Simulation summary

Task: estimate the rev-vdW-DF2 result for an ordered monolayer of the sulfonic acid C4H10O3S (R-SO3H → RSO3* + ½ H2, R = butyl) on bare Ni(111) surface (Γ = 4.81 molecules nm⁻², 1/cell) (remark: not checked against measurements; uncertain by about 0.2 μB).
Answer: coating-induced spin moment change of the ferromagnetic slab 0.2 μB per molecule